Calculated properties

According to DFT (PBEsol), Ni10Ag2ZnSb3 in Pmm2 (far pair) has a DOS within ~0.4 eV of E_F of 0.724 states/eV per atom and a binding energy E_b of the defect pair (negative for attraction) of -0.620 eV.
At the r2SCAN+D3(BJ) level, Sc10As3Se3 in P31m shows a DOS within ~0.4 eV of E_F of 0.651 states/eV per atom.
At the r2SCAN+rVV10 level, a S-on-Se substitution in MnNb3Se6 in P6322 (sublattice concentration 1/24) shows a DOS within ~0.4 eV of E_F of 0.378 states/eV per atom, a spin polarization around the Fermi energy of 40.20 %, a total spin moment per cell of 17.38 Bohr magnetons and a maximum local spin moment of 4.327 Bohr magnetons.
At the HISS level, the neutral Sb vacancy in SnPt5Sb in P4/mmm (simulation box of 28 atoms) shows a DOS within ~0.4 eV of E_F of 0.248 states/eV per atom.
At the DFT (PBEsol) level, Ni8PtPd2CoB4 in Cm shows a DOS within ~0.4 eV of E_F of 0.834 states/eV per atom, a spin polarization around the Fermi energy of -14.94 %, a maximum local spin moment of 1.150 Bohr magnetons and a ΔE_mix vs. Amm2 PdPtNi4B2 and Amm2 CoPdNi4B2 of -1.518 meV/atom.
At the HSE06 hybrid DFT level, Cd substituting for Mg in Mg2Rh2Al in P4/mbm (1 in 12) shows a DOS within ~0.4 eV of E_F of 0.204 states/eV per atom.
At the DFT (PBEsol) level, a Mo-on-Nb substitution in In2CuNb in P4/mmm (sublattice concentration 1/8) shows a DOS within ~0.4 eV of E_F of 0.411 states/eV per atom.
According to DFT-LDA, a Cd-on-Zn substitution (site 1 of 3) in InZn4Pt3Sr2 in C222 (sublattice concentration 1/12) has a DOS within ~0.4 eV of E_F of 0.392 states/eV per atom.
According to r2SCAN+rVV10, the neutral Ga vacancy in GaCoFeSi in F-43m (simulation box of 32 atoms) has a DOS within ~0.4 eV of E_F of 0.274 states/eV per atom.
According to HSE06 hybrid DFT, a neutral Cu-on-Mg antisite in Cu9YMg2 in C2/m (simulation box of 36 atoms) has a DOS within ~0.4 eV of E_F of 0.317 states/eV per atom.
At the DFT (PBEsol) level, AlB3PAs3 in Pm shows a DOS within ~0.4 eV of E_F of 0.067 states/eV per atom.
At the HISS level, a Ta-on-Zr substitution (next to 6 Hf and 6 Zr) in Zr2Hf in P-62m (x_Ta = 25%) shows a DOS within ~0.4 eV of E_F of 0.798 states/eV per atom.
At the r2SCAN meta-GGA level, the neutral Cl vacancy (next to 1 Cu and 1 Pd) in CuPdCs2Cl6 in I4/mmm (simulation box of 30 atoms) shows a DOS within ~0.4 eV of E_F of 0.254 states/eV per atom.
According to r2SCAN meta-GGA, ZnPt4Ca2Si3 in P-4m2 has a DOS within ~0.4 eV of E_F of 0.484 states/eV per atom.
According to vdW-DF2, a Zn-on-In substitution (site 1 of 5) in In9Cu11 in P2/m (sublattice concentration 1/18) has a DOS within ~0.4 eV of E_F of 0.265 states/eV per atom.
According to HSE06 hybrid DFT, La substituting for Ta in Ta3Sn in Pm-3n (1 in 24) has a DOS within ~0.4 eV of E_F of 0.672 states/eV per atom.
At the HISS level, Zr3C2S in P63/mmc shows a DOS within ~0.4 eV of E_F of 0.167 states/eV per atom.
At the r2SCAN+D3(BJ)-ATM level, an In-on-Si substitution in A15 Mo3Si in Pm-3n (x_In = 12.5%) shows a DOS within ~0.4 eV of E_F of 0.466 states/eV per atom.
At the AM05 level, a P-on-C substitution (next to 4 Si) in WSi2C3 in P3m1 (sublattice concentration 1/12) shows a DOS within ~0.4 eV of E_F of 0.318 states/eV per atom.
At the DFT (PBEsol) level, the neutral B vacancy in Pt2YbB in P6222 (simulation box of 36 atoms) (remark: doubtful: the average over energy may be far from the value at the Fermi level itself, and can even change the other way) shows a DOS within ~0.4 eV of E_F of 4.139 states/eV per atom.
At the SG4 level, the neutral Mo vacancy (site 3 of 3) in Mo3TaSe6Te2 in P1 (simulation box of 24 atoms) shows a DOS within ~0.4 eV of E_F of 0.517 states/eV per atom.
At the r2SCAN meta-GGA level, Ga2CuNiIr2Ti2 in P-4m2 shows a DOS within ~0.4 eV of E_F of 0.685 states/eV per atom.
At the DFT (PBEsol) level, a neutral Te-on-Si antisite in Y8Si3PTe4 in R-3m (simulation box of 32 atoms) shows a DOS within ~0.4 eV of E_F of 0.285 states/eV per atom.
At the r2SCAN+SOC level, SnRhLu in P31m shows a DOS within ~0.4 eV of E_F of 0.520 states/eV per atom.
According to DFT-LDA, neutral H at an interstitial site in VMnTlBr6 in P312 (simulation box of 27 atoms) has a DOS within ~0.4 eV of E_F of 0.429 states/eV per atom, a spin polarization around the Fermi energy of 99.81 %, a total spin moment per cell of 22 Bohr magnetons and a maximum local spin moment of 4.325 Bohr magnetons.
According to OFR2, a Cd-on-In substitution in In2Rh3Mg in P4/mmm (sublattice concentration 1/8) has a DOS within ~0.4 eV of E_F of 0.332 states/eV per atom.
At the TASK level, a neutral Ta-on-Sn antisite (site 2 of 2) in Sn2Ta2S7Se in P3m1 (simulation box of 48 atoms) shows a DOS within ~0.4 eV of E_F of 0.326 states/eV per atom.
At the r2SCAN+SOC level, VNbCSn in P-3m1 shows a DOS within ~0.4 eV of E_F of 0.589 states/eV per atom.
According to DFT (PBEsol), N substituting for O (next to 2 Ta) in Sr3Ta2TiO9 in P-3m1 (3.7% N) has a DOS within ~0.4 eV of E_F of 0.205 states/eV per atom.
At the r2SCAN meta-GGA level, an In-on-Nb substitution in D022 Al3Nb in I4/mmm (x_In = 20%) shows a DOS within ~0.4 eV of E_F of 0.394 states/eV per atom.
According to HSE06 hybrid DFT, a Nb-on-Al substitution in D0c AlPt3 (x_Nb = 12.5%) has a DOS within ~0.4 eV of E_F of 0.408 states/eV per atom.
At the DFT-LDA level, a neutral C-on-Al antisite in Al2Mn2LaC in P4/mmm (simulation box of 24 atoms) shows a DOS within ~0.4 eV of E_F of 0.641 states/eV per atom, a spin polarization around the Fermi energy of -17.39 %, a total spin moment per cell of 7.193 Bohr magnetons and a maximum local spin moment of 1.304 Bohr magnetons.